MACE-MPA-0 (machine-learned potential) predicts that Ba2 O6 Sn1 Ta1 in No. 123 has a lowest optical phonon at the zone centre (negative if imaginary) of -57.63 cm⁻¹.